DFT results

Task: estimate the r2SCAN result for Pb on Ru's site at the I1 stacking fault on (0001) in Ru (space group P63/mmc) (remark: this method missed its lab check; the reference site may not be converged).
Answer: change in fault energy per 1% of sites, estimated for a dilute random solid solution -29.2 mJ/m²